Calculated properties

Crystal & Functional & Computed band gap [eV] \\
\hline
cubic double perovskite barium zinc tungstate & vdW-DF2 & 2.93 \\